Simulation summary

MgTaO (Cm) by r2SCAN → density 9.94 g/cm³, energy relative to competing phases 49 meV per atom, cohesion energy 6.11 eV atom⁻¹, D(EF) 0.37 per eV per atom
CoTa₂S₆ (No. 6) by r²SCAN+rVV10 → volume per atom 19 A^3/atom
BaLa₅Ga₃ (No. 100) by r2SCAN → density 5.67 g/cm³, energy relative to competing phases 41 meV per atom, cohesion energy 3.81 eV atom⁻¹, D(EF) 0.80 per eV per atom
CaCuNiTe₃ (No. 11) by r2SCAN → E_f -0.7 eV atom⁻¹
CuIn₂AsSe₂ (No. 119) by r²SCANh → magnetization M 0.0 Bohr magnetons per atom
Cu₃CdO₄ (No. 223) by r²SCAN+U → density 7.13 g/cm³
YMnAl₄ (No. 216) by r2SCAN → density 3.79 g/cm³, energy relative to competing phases 187 meV per atom, cohesion energy 3.86 eV atom⁻¹, D(EF) 0.45 per eV per atom
Cu₃OsO₆ (No. 206) by r²SCAN+U → E_f -0.9 eV atom⁻¹